Computed values

With transition-state theory on r²SCAN+rVV10 (no better than guessing on published processes), we obtain for the initial uptake of (cyclopentadienyl)tris(dimethylamido)hafnium after the inhibitor acetic acid (100 Pa; a layer with a one-molecule gap in each cell wherever it stays) on clean W(110) vs. amorphous SiO2 with 4.1 OH/nm² (partial pressure of the precursor: 10 Pa) (remark: this method missed its lab check on sticking probabilities; first steps on ideal surfaces, not a film's selectivity; one patch of a glass that a learned potential made; the slab has a lower form; this approach missed its lab check on selectivity; uptake on SiO2 is rough; uptake on W(110) may be too low) a log10 of the uptake rate on W(110) over that on SiO2 (150 °C) of -26.9 and a log10 of the uptake rate on W(110) over that on SiO2 (250 °C) of -22.1.